First-principles data

SevenNet-l3i5 (machine-learned potential) gives NaAgCdGeO₄ (I-4) an E_f of -1.3 eV per atom.
LAK gives Ta₂RuAl₃ (R-3m) an E_f of -0.5 eV per atom.
MACE-MPA-0 (machine-learned potential) predicts that BaCa2Zn (P4/mmm) has an atomic volume of 37 Å³/atom.
DFT-PBEsol gives GaAl₄Sb₂N₃ (C2) (remark: without LO-TO splitting) a highest Γ-point phonon frequency of 743 1/cm.